First-principles data

Crystal; Symmetry; System; Functional; Remark; Result
CH3CH(CH3)OH adsorbed on the Mo(110) surface precovered with 10.7 × 10^14 O atoms/cm²; -; 1.12 nm² cell; rev-vdW-DF2; the layer has a lower arrangement that the search missed; "net QTAIM charge on the adsorbate 0.12 e; ΔWF on adsorption -1.12 eV; largest harmonic frequency of the adsorbed species 3443 cm^-1"
amorphous In-Ga-Zn oxide (In:Ga:Zn = 2:1:3); -; O atom (bonded to 2 In and 1 Zn at 2.02 to 2.23 Å), defect-free, quenched sample 4; r²SCAN; "such values missed their lab check; a learned potential made the glass"; "oxygen-17 quadrupolar coupling C_Q 4.40 MHz; electric field gradient asymmetry parameter 0.66"
zircon-type HfSiO4; -; Al–Y defect pair (AlSi–YHf), charge -1, spin 1/2, about Cs symmetry, nucleus: Hf with 8 O at 2.11 to 2.27 Å, 4.27 Å from the atom with the most spin; HSE; the isotropic part lacks core polarization; "smallest-magnitude principal value of the ¹⁷⁷Hf hyperfine tensor -0.89 MHz; ¹⁷⁷Hf principal hyperfine coupling constant (middle by magnitude) -1.19 MHz; largest-magnitude principal value of the ¹⁷⁷Hf hyperfine tensor -1.30 MHz"
α-cristobalite SiO2(101) with a single-silanol surface concentration of 4.9 × 10¹⁴ cm⁻²; -; "reaction O-AlMe2* + glycol → O-AlMe(OCH2CH2OH)* + CH4 (co-reactant's ligand exchange; following O-H* + AlMe3 → O-AlMe2* + CH4; the grafted Al is bonded to one O and one OH of the surface), 1.63 nm² cell"; r2SCAN+rVV10; this method missed its lab check on barriers; "E_a (from the adsorbed state) 0.68 eV; transition state energy E_TS referenced to the non-interacting reactants -0.62 eV; E_a,rev (from adsorbed products) 1.24 eV"
bare zinc-blende ZnS(110); -; "C atom (bonded to 3 H and Si; one of 3 alike) of intact adsorbed SiMe3Cl, coverage 0.82 per nm²"; r2SCAN on r2SCAN+rVV10 geometries; -; "ground-state Bader charge of C -0.71 e; q_Bader(C) with the core hole (hole charge included) -1.40 e; Bader electrons gained by the adsorbate upon core-hole creation (overestimates the charge transfer) 0.09; spread of the C 1s initial-state shifts across like atoms (highest minus lowest) 0.10 eV"
α-Al2O3; R-3c; Os on Al's site, charge +1, spin 1, about C1 symmetry; r2SCAN on HSE06 geometries; not fully relaxed; "N↑ − N↓ summed over all Al atoms 0.04 electrons; N↑ − N↓ summed over all O atoms 0.52 electrons; N↑ − N↓ summed over all Os atoms 1.44 electrons"
surface-hydroxylated m-ZrO2(001) (7.5 OH_br/nm²); -; "N atom (in C6H16HfN2; bonded to 2 C and Hf, and to Zr of the surface) of the adsorbed product of the step O-H* + O-Hf(NEtMe)3* → (O)2Hf(NEtMe)2* + HNEtMe (earlier: Hf(NEtMe)4 binds at O-H and loses NEtMe as HNEtMe), coverage 0.93 per nm²"; r2SCAN on r2SCAN+rVV10 geometries; the product may have lower forms; "ground-state Bader charge of N -1.29 e; q_Bader(N) with the core hole (hole charge included) -1.21 e; Bader electrons gained by the adsorbate upon core-hole creation (overestimates the charge transfer) 0.24"
bilayer of ZrSSe (S-Zr-Se from the bottom) on ZrSSe (Se-Zr-S from the bottom) in AcB BcA stacking; -; sites lettered from the bottom, anions in capitals; DFT-LDA; not checked against measurements; "energy relative to AcB CaB stacking 44.47 meV per unit cell; interlayer spacing d (between the facing atomic planes) 3.301 Å"
a bilayer of GaSe-type Ga2SSe (Se-Ga-Ga-S from the bottom) on GaSe-type Ga2SSe (S-Ga-Ga-Se from the bottom) with its upper layer shifted 5/12 of the cell's long diagonal from AbbA AccA stacking; -; sites lettered from the bottom, anions in capitals, AbbA BaaB is at 1/3; r2SCAN+rVV10; not checked against measurements; "E − E(AbbA BaaB) 7.29 meV per unit cell; interlayer spacing d (between the facing atomic planes) 3.403 Å"
Ta2N; P-3m1, no. 164; freestanding [10-10]-oriented nanowire, 0.44 nm in diameter,, 6 atoms per repeat, as Ta4N2, 300 K, current along the wire; r²SCAN; "not checked against measurements; magnetic here, unlike the bulk, perhaps spuriously; functionals differ widely on its moments; gapped, so only thermal carriers conduct and the value is very unsure"; "conductance in the ballistic limit 0.111 G₀; conductance per unit cross-section in the ballistic limit 0.0571 ×10¹⁵ S/m²; (G_bal/A)/(G_bal/A)_bulk 0.0808; (σ/τ)/(σ/τ)_bulk at equal constant τ 0.0389"
Ge-I; -; B-vacancy complex (BGe–VGe), net spin 1 μB at charge -2 and 0 μB at charge -3; HISS; "the pair isn't bound at some charges; such barriers missed their lab check, and real ones can be far lower"; "height of the crossing point above the initial-state minimum in the configuration coordinate diagram, electron capture at q = -2 0.01 eV; Marcus electron-capture barrier, q = -2 0.02 eV; Marcus activation energy for hole capture by the defect in charge state -3 0.83 eV"
IrO2(1 1 0) surface; P42/mnm, no. 136; rutile-type structure, 15.9 Å slab, relaxed in the 1×1 cell, cut between atomic planes 0.74 Å apart, with O outermost on both sides, for the outermost O atom; r²SCAN; may be of another magnetic state; "outward displacement from the ideal bulk position -0.02 Å; lateral atomic relaxation from the bulk-truncated position 0.00 Å; Bader charge -0.80 e; d_min(O-Ir) 1.964 Å"
H/Si(111) (initially one H atop each surface Si) with 0.9 × 10¹⁴ cm⁻² of the H replaced by Br; -; recoil ejection of SiBr from the surface, kick along the outward normal to the group SiBr as a whole, which has 3 Si-Si bonds to the surface and whose Si lies 2.26 Å below the highest atom, 1.15 nm² cell at 0 K; r2SCAN molecular dynamics; not checked against measurements; "outward translational energy of desorbed SiBr (estimated, 19.84 eV recoil) 9.51 eV; outward translational energy of desorbed SiBr (estimated, 22.13 eV recoil) 12.73 eV"
MgAl2O4 spinel; Fd-3m; Li on Al's site; HSE; the host's gap may be too narrow; "(1+/0) charge transition level above the VBM 0.77 eV; (1+/0) charge transition level below the CBM 6.41 eV; (0/1−) charge transition level above the VBM 1.49 eV; (0/1−) charge transition level below the CBM 5.69 eV; (1−/2−) charge transition level above the VBM 1.81 eV; (1−/2−) charge transition level below the CBM 5.38 eV"
interstitial H near the Si(001)/SiO2 interface; -; 0.6 Å into the amorphous SiO2 from interface 1, bonded to 2 Si at charge +1, bonded to 1 Si at charge -1, Fermi level at the VBM of Si, against H2 molecules; HISS; "one site in one model; its depth differs with its charge; not checked against measurements"; E_form(q = +1) 0.21 eV
gaseous NbF4(NHtBu)⁻; -; doublet, anion of: (tert-butylamido)tetrafluoroniobium; ωB97X-D3(BJ); -; "smallest niobium–fluorine internuclear separation (central atom to ligand) 1.917 Å; maximum centre-to-ligand Nb–F distance 2.003 Å; Nb–N distance 1.976 Å; smallest ∠(F–Nb–F) 89 degrees; largest F–Nb–F bond angle 178 degrees; smallest fluorine–niobium–nitrogen angle 86 degrees"